Calculated properties

Rh(Ti) Σ11 (113)/[1-10] symmetric tilt grain boundary, fcc Rh host with Ti at the boundary, area per solute atom of 0.84 nm²; RPBE (remark: only its sign in r2SCAN was checked against measurements); ΔW_sep per solute atom (Rice-Wang), as-cleaved solute site, negative for embrittlement 0.09 eV
gaseous TaCl(OEt)⁺, triplet, cation of: chloro(ethoxo)tantalum; ωB97X-D3(BJ) (remark: a ground state's spin is unsure); ZPE correction 1.958 eV